Calculated properties

crystal	system	method	remark	energetically favoured charge state with EF at the top of the GaAs valence band [e]	q(EF = E_CBM), GaAs [e]
As vacancy near the interface of Al2O3 on As-terminated GaAs(001)	0.7 Å into the GaAs from interface 1, the upper As-terminated (001) face of GaAs against Al2O3, at a site bonded to 2 Al + 2 Ga	HISS	one site in one model; shallow levels aren't counted; includes a wider rearrangement of the stack; the defect moves or rebonds away from this site	1	-1